Calculated properties

Ru (10-13) grain boundary with O at interstitial site 1, substitutional C at the loose site and substitutional S at the tight site
functional: LDA (CP2K, on a learned potential's structure)
specific resistance: 1.256 fΩ m²

Cu Σ27(115) with C_i at GB site 1 (2× cell)
functional: r²SCAN (CP2K, on a learned potential's structure, mesh ang: 28, transmission mesh ang: 130)
specific resistance: 0.393 fΩ m²

Σ27(115) grain boundary in Cu with its roomy atom taken out and S for its tight atom, in a 2-fold cell
functional: r²SCAN (our DFT code, on a learned potential's structure, transmission mesh ang: 130)
specific resistance: 0.507 fΩ m²

Σ19(331) boundary in copper with the atom at its small-volume site removed (2-fold cell)
functional: r²SCAN (CP2K, on a learned potential's structure, mesh ang: 28, transmission mesh ang: 130)
specific resistance: 0.259 fΩ m²

a Σ5(210) grain boundary in Cu with C in hole 2 and P for its roomy atom
functional: LDA (SIESTA, on a learned potential's structure, single-ζ)
specific resistance: 0.775 fΩ m²

Σ7(123) molybdenum grain boundary with the atoms at the large-volume site and the small-volume site removed
functional: r²SCAN (our DFT code, on a learned potential's structure)
specific resistance: 0.807 fΩ m²

Ru (11-24) GB with a vacancy at the compressed site
functional: r²SCAN (CP2K, on a learned potential's structure)
specific resistance: 0.767 fΩ m²

a (10-12) grain boundary in Ru with O for its roomy atom
functional: r²SCAN (our DFT code, on a learned potential's structure)
specific resistance: 0.639 fΩ m²

Σ11(113) Co GB with N inserted interstitially at position 1
functional: r²SCAN (our DFT code, mesh ang: 32, transmission mesh ang: 130)
specific resistance: 0.976 fΩ m²

Σ = 9 (114) CSL boundary in molybdenum (second configuration) doped interstitially with S at site 1
functional: LDA (CP2K, on a learned potential's structure, mesh ang: 28, transmission mesh ang: 130)
specific resistance: 1.188 fΩ m²

Σ19(116) grain boundary in Mo with S in hole 1 and O in hole 2 and N for its tight atom
functional: r²SCAN (our DFT code, on a learned potential's structure, lead ang: 30, mesh ang: 28, transmission mesh ang: 130)
specific resistance: 1.387 fΩ m²

a Σ11(113) grain boundary in Cu with O for its roomy atom and its tight atom taken out, in a 3-fold cell
functional: r²SCAN (CP2K, on a learned potential's structure, mesh ang: 39, transmission mesh ang: 200)
specific resistance: 0.548 fΩ m²

Σ19(116) grain boundary in Mo with O at interstitial site 2
functional: r²SCAN (our DFT code, on a learned potential's structure)
specific resistance: 0.971 fΩ m²

Σ17(223) grain boundary in Cu with S in hole 1 and C in hole 3 and its roomy atom taken out and S for its tight atom
functional: r²SCAN (our DFT code, on a learned potential's structure)
specific resistance: 1.251 fΩ m²

a (11-23) grain boundary in Ru with S in hole 1 and S in hole 2 and its roomy atom taken out and C for its tight atom
functional: r²SCAN (CP2K, on a learned potential's structure)
specific resistance: 0.991 fΩ m²

second configuration of the Ir Σ7(123) GB with Si segregated to interstitial site 3
functional: LDA (CP2K, on a learned potential's structure, grid ry: 600, mesh ang: 28, transmission mesh ang: 130)
specific resistance: 0.753 fΩ m²

a Σ3(111) grain boundary in W with P in hole 1
functional: r²SCAN (our DFT code, on a learned potential's structure, lead ang: 30, mesh ang: 30, transmission mesh ang: 130)
specific resistance: 1.645 fΩ m²

Σ3(112) grain boundary in W with H at interstitial sites 1 and 3
functional: LDA (CP2K, on a learned potential's structure, f shell: True)
specific resistance: 1.098 fΩ m²